r²SCAN+rVV10 predicts that a 5-layer stack of WSe2 in AbA CaC AbA CaC AcA stacking (registry given bottom first, anions in caps) (remark: not checked against measurements) has an energy of the conduction band bottom at 0.53 of the Γ-to-K line with the top-side vacuum level set to zero of -3.802 eV, a wavefunction weight on layer 1 from the bottom at the conduction band edge Ec of 6 %, a wavefunction weight on layer 2 from the bottom at the conduction band edge Ec of 20 %, a wavefunction weight on layer 3 from the bottom at the conduction band edge Ec of 24 %, a wavefunction weight on layer 4 from the bottom at the conduction band edge Ec of 34 % and a wavefunction weight on layer 5 from the bottom at the conduction band edge Ec of 17 %.
HSE06 on r²SCAN+rVV10 geometries predicts that a 5-layer stack of BN in Ab Bc Ab Bc Ab stacking (registry given bottom first, anions in caps) (remark: not checked against measurements) has a conduction band minimum at M relative to the top vacuum level of -0.963 eV, a wavefunction weight on layer 1 from the bottom at the conduction band edge Ec of 4 %, a wavefunction weight on layer 2 from the bottom at the conduction band edge Ec of 30 %, a wavefunction weight on layer 3 from the bottom at the conduction band edge Ec of 30 %, a wavefunction weight on layer 4 from the bottom at the conduction band edge Ec of 30 % and a wavefunction weight on layer 5 from the bottom at the conduction band edge Ec of 4 %.